Computed values

Compound  Symmetry  Functional  E_f [eV atom⁻¹]
HfO₄Zn₂  C2/m, #12  r²SCAN+D3(BJ)-ATM  -2.51
Au₃LiY₄  P4/mmm, #123  r2SCAN meta-GGA  -0.70
AsAuBe  P6₃mc, #186  PET-MAD-S 1.6 (machine-learned potential)  -0.04
Fe₃Mn₅  R32, #155  SevenNet-l3i5 (machine-learned potential)  0.05
Al₂As₂InSb  P3m1, #156  PBEsol+D3  -0.25
La2ZrTaGe2  Immm  PET-OMat-S (machine-learned potential)  -0.55
ZrNi4Cu  F-43m  r2SCAN meta-GGA  -0.34
Ge₆MoSi₂Ti₂W  C2, #5  r2SCAN meta-GGA  -0.20